A Ga vacancy with added H (charge -2; 1.1 Å into the amorphous InGaZnO4 from the interface; nearest its centre are O at 0.6 Å, H at 1.3 Å and In at 1.8 Å) in a stack of amorphous SiO2 on amorphous InGaZnO4 (model 2) was studied in PBEsol on HSE06 geometries (remark: atoms' shifts narrowly missed their lab check; one small model of the interface; includes a wider rearrangement of the stack; atoms move off their sites), where its defect-induced initial-state ΔE_B(O 1s) for one atom at a distance of 2.8 Å from the defect center equals -0.79 eV, its defect-induced initial-state ΔE_B(Zn 2p) for one atom at a distance of 2.9 Å from the defect center equals -1.20 eV, its defect-induced initial-state ΔE_B(O 1s) for one atom at a distance of 3.1 Å from the defect center equals -0.84 eV, its mean initial-state O 1s core-level shift (CLS) in binding energy due to the defect for 2 atoms at 3.2 Å from its centre equals -0.80 eV, its defect-induced initial-state ΔE_B(O 1s) for one atom at a distance of 3.5 Å from the defect center equals -2.36 eV and its defect-induced initial-state ΔE_B(O 1s) for one atom at a distance of 3.6 Å from the defect center equals -1.92 eV.